Computed values

formula  space group  method  density of states at the Fermi level [per eV per atom]
tetragonal Sr2Ir4ZnGa3  #115  r2SCAN  0.34